{"compound": "free-standing wurtzite (P6_3mc) ZnO(0001) slab with 6 cation layers", "system": "2×2 cell, with 3 × (OH⁻ added on the positive face and H⁺ added on the negative face) per 36 Å² cell", "method": "r²SCAN+rVV10", "remark": "not checked against measurements", "average bond length of 3-fold coordinated O at the negative polar surface [angstrom]": 1.91, "average Bader charge of O bonded to 3 cations at the negative polar face [e]": -1.26, "average M–(μ_3-OH) bond length at the P− surface [angstrom]": 2.05, "mean Bader charge on OH bonded to 3 cations at the negative polar face [e]": -0.72}
{"compound": "free-standing 6-cation-layer film of BCT-AlN (P42/mnm) with (100) faces", "system": "indexed on a 5.3 × 5.3 × 3.1 Å cell, 2×1 cell, with 3 H2O taken up on each face per 33 Å² cell", "method": "r²SCAN+rVV10", "remark": "not checked against measurements", "mean cation–O bond length for 3-coordinate O at the surface [angstrom]": 1.82, "average q_Bader of surface O bound to 3 cations [e]": -1.70, "mean cation–OH bond distance for 1-fold coordinated OH at the surface [angstrom]": 1.76, "average Bader charge of surface OH bonded to 1 cation [e]": -0.84}